{"compound": "dipotassium hexabromoosmate (K2OsBr6)", "space_group": "I4/mmm", "method": "r²SCAN+rVV10", "enthalpy of formation [eV atom⁻¹]": -1.04}
{"compound": "CuScSb2S5", "space_group": "Cmc21", "method": "r²SCAN+rVV10 shifted to the HSE06 gap", "calculated excess of the optical onset over the energy gap [eV]": 0.27, "photon energy at which the direct absorption coefficient reaches 10 μm⁻¹ [eV]": 2.66, "coefficient of direct absorption for 589 nm light [per μm]": 2.4, "ideal solar cell efficiency for a 0.5 μm thick absorber with direct absorption only [%]": 21.3}